Simulation summary

polar orthorhombic (Pca21) ZrO2 with Al on 12.5% of the cation sites and compensating vacancies on 3.12% of the O sites, with the dopants filling adjacent cation planes in turn, normal to the polar phase's b axis, stress-free, Zr28Al4O62 cell, single domain, axis 1 the long one and 3 along the polarization as counted from fluorite by DFT (r2SCAN) (remark: not checked against measurements; the polar phase is strongly distorted) => piezoelectric constant e33 -0.52 C/m², piezoelectric constant e31 0.04 C/m², piezoelectric constant e32 -0.84 C/m², piezoelectric constant e15 -0.12 C/m², piezoelectric constant e24 1.11 C/m²
single Ne atom on a pristine freestanding 1H-MoS₂ monolayer by rev-vdW-DF2 on r2SCAN+rVV10 geometries (remark: r2SCAN+rVV10 missed its lab check on the few such cases measured; partly strain, at r2SCAN+rVV10's lattice constant) => ΔE (free gas → permeation TS) 8.06 eV, translocation barrier measured from the physisorption minimum 8.10 eV, barrier from the energy minimum inside the pore to the highest point along the translocation pathway 0.016 eV
Si–Si bond oxidation by H₂O₂ in the presence of HCl in water (Si(SiH₃)₂(OH)-SiH₃ cluster model of Si), 3 additional explicit water molecules, 1 M preassociated etchant, stepwise oxidation by r2SCAN-D4/SMD//B3LYP-D4 (remark: this method missed its lab check) => Gibbs energy change ΔG for forming the prereaction complex from the separated reactants at 25 °C 16.0 kJ/mol, ΔG‡(TS1) vs. separated reactants (Si–O formation + H transfer, 25 °C) 89.2 kJ/mol, ΔG(separated reactants → intermediate adduct) at 25 °C 80.7 kJ/mol, Gibbs free energy of TS2 (Si–O bond formation, Si–Si and O–O bond cleavage, 2 H transfers) relative to the separated reactants at 25 °C 72.7 kJ/mol, Gibbs energy ΔG of the post-reactive complex relative to the reactants at infinite separation (25 °C) -501.3 kJ/mol
cubic yttria (space group Ia-3), V_O-V_O, ground-state configuration in each charge state by DD-r2SCAN (remark: the supercell may bias an open shell's anisotropy; not checked against measurements) => lowest principal value of the force dipole tensor at defect charge q = +1, Fermi level at the top of the valence band (positive when it dilates the crystal) -0.8 eV, intermediate principal value of the elastic dipole tensor (positive = expansive) for charge state +1, Fermi level at the VBM 2.9 eV, P_1 in the +1 charge state for E_F = E_v (elastic dipole principal values ordered P_1 ≥ P_2 ≥ P_3, positive for dilatation of the crystal) 3.1 eV
free-standing (010) slab of polar orthorhombic (Pca21) ZrO₂ with 6 cation layers, polar axis ∥ c, double-sided H₂O adsorption at 2 per 27 Å² per face by HSE06 on r2SCAN+rVV10 geometries (remark: the same calculation in r2SCAN+rVV10 missed its lab check) => surface formation energy (mean of both faces, relative to the crystal and free H2O at 0 K) -0.06 J m-2, adsorption energy per H₂O relative to the bare film (negative if favorable) -1.507 eV
amorphous In-Ga oxide (In:Ga = 1:2), O vacancy (charge +1; the missing O was bonded to 2 In and 1 Ga; nearest metals Ga at 1.9 Å, In at 2.1 Å, In at 2.7 Å, Ga at 3.5 Å and Ga at 3.5 Å) by hybrid DFT (HSE06) (remark: not checked against measurements; a learned potential made the glass) => energy relative to the average of the two neighboring charge states (positive if this form is never stable) 0.66 eV
InGaZnO₄ in the amorphous state, Zn atom (bonded to 4 O; 3.92 Å from the defect) at an O vacancy holding one H (charge -1; as H on metal; the missing O was bonded to 1 In, 1 Ga and 1 Zn; nearest metals Zn at 2.0 Å, In at 2.1 Å, Ga at 2.2 Å, Ga at 2.6 Å and Ga at 2.9 Å) by DFT (r2SCAN) (remark: not checked against measurements; a learned potential made the glass; it may ionize in a larger cell; metals trap two of the electrons, and in HSE06 such forms are almost never as stable as charge +1; without the cell's charged background, about 0.2 eV higher per unit of positive charge; with the core hole its sign may differ) => initial-state ΔBE(Zn 1s) vs. the Zn mean in the defect-free film -0.22 eV, initial-state Zn 1s core-level shift (CLS) from the same atom's binding energy in the pristine structure 0.06 eV
bare β-Si3N4(0001) by r2SCAN+rVV10 (remark: the surface is metastable, as it has a lower form; a thin slab's edges, which may be those of its other face) => valence band maximum relative to the vacuum level -6.19 eV, conduction band minimum relative to the vacuum level -3.34 eV
an antiparallel bilayer of GaS on H-MoTe2 in AbA CbbC stacking, sites lettered from the bottom, anions in capitals, strained to a common lattice by DFT-LDA (remark: not checked against measurements) => valence band maximum with respect to the top-surface vacuum level -5.168 eV, energy of the conduction band bottom with the top-side vacuum level set to zero -4.015 eV
Ir(111)-supported Rh3 cluster, unreacted on the surface by RPBE (remark: the same calculation in r2SCAN+rVV10 missed its lab check) => energy of the heaped or upright form less the flat-lying form 1.64 eV
the gas-phase dissociative electron attachment e⁻ + SnH2(vinyl) → SnH(vinyl)⁻ + H by ωB97M-V//ωB97X-D3(BJ) (remark: not checked against measurements) => thermochemical reaction threshold ΔE(0 K) 0.87 eV
silicon, Sn_Si-Nᵢ, charge -1, atom: Si with 1 N at 1.74 Å, 2 Si at 2.33 Å and 1 Sn at 2.61 Å, 1.7 Å from the defect by HSE06 ΔSCF on r2SCAN geometries (remark: such values missed their lab check; one k-point can split like atoms by about 0.3 eV; the frozen core may make Si's shifts 10 to 20% too large) => Si 2p core-level shift relative to the perfect crystal 0.27 eV
gaseous WO2(NEtMe)2, name: bis(ethylmethylamido)dioxotungsten by B2GP-PLYP-D3(BJ)//ωB97X-D3(BJ) (remark: not checked against measurements) => ionization energy (adiabatic) 7.99 eV, EA_ad 0.28 eV, VDE (anion) 1.20 eV
*Rh(CH₂CHCH₂)₃ → *Rh(CH₂CHCH₂)₂(CH₂CHCH) + *H over Rh(111) by r2SCAN+rVV10//rev-vdW-DF2 (remark: this method puts whole depositions too far uphill; the slab's lower magnetic state isn't used) => ΔE of reaction with adsorbates at infinite separation -2.63 eV
bare Ru(0001), Cl atom (bonded to 3 Ru of the surface) of reacted BCl3 (split into BCl2 (on Ru) and Cl (on Ru)), coverage 0.99 per nm² by RPBE ΔSCF on r2SCAN+rVV10 geometries (remark: not checked against measurements; other products may be lower) => Cl 2p3/2 XPS chemical shift referenced to Cl bonded to B in the free BCl₃ molecule after addition of the adsorbate-free surface's work function -3.04 eV
gaseous Si(vinyl)F2⁺, singlet, cation of: difluoro(vinyl)silicon by ωB97X-D3(BJ) => net Hirshfeld charge on the Si atom 0.91 e, q_Hirshfeld(vinyl) 0.27 e, charge on each fluorine atom by Hirshfeld partitioning -0.09 e